Task: estimate the DFT-r2SCAN result for the tetragonal Hf4FeGa(110) surface (P4/mcc) (9.0 Å thick layer).
Answer: calculated energy gap 0.00 eV

Task: estimate the SCAN+rVV10 result for nickel replacing mercury in tiemannite (mercuric selenide) (1/16 substitution).
Answer: M_tot per cell 2.074 μ_B and largest single-site spin moment (m_max) 1.223 μ_B